First-principles data

When Na2CdSbH in P4/mmm, no. 123 is calculated with MN12-SX, the calculated band gap is 0.00 eV. We ran LDA (VWN) on Cu2CaCl4 in P-42m, no. 111 and found that its calculated band gap is 1.52 eV.